formula & space group & system & functional & remark & result & expt. \\
\hline
AlGeO2N & No. 9 & temperature: 300, bands: hse06, carriers: electrons, doping: 19 & derived from HSE06 and from r2SCAN's bands fitted to HSE06's (with spin-orbit coupling) & - & calculated band gap with spin-orbit coupling 4.79 eV & - \\
wurtzite-kesterite AZTS & - & - & hybrid DFT (HSE06) & - & calculated least direct gap 1.76 eV & - \\
Pt3IrS8 & No. 10 & temperature: 300 & hybrid DFT (HSE06) & - & lattice thermal conductivity along c at 300 K by the Boltzmann equation in HSE06 6.11 W/(m K) & - \\
Cd2Nb2O7 & Fd-3m & - & hybrid DFT (HSE06) & - & calculated least direct gap 4.09 eV; calculated band gap with spin-orbit coupling 3.59 eV; density 6.22 g/cm³; energy above competing phases 13 meV/atom & density 6.28 g/cm³ (cubic, 298 K) \\
Cs2Li2SnO4 & P-1 & (100) surface & DFT (r2SCAN) & - & surface energy 0.39 J/m² & - \\
V2FeB2 & No. 127 & - & DFT (r2SCAN) & - & volume 9.4 Å³ per atom & - \\
CaGe3Te4 & No. 160 & (10-11) surface & r2SCAN+rVV10 & may be polar & surface energy 0.41 J/m² & - \\
Ga2AlN3 & No. 44 & - & DFT (r2SCAN) & - & bulk modulus 201 GPa & - \\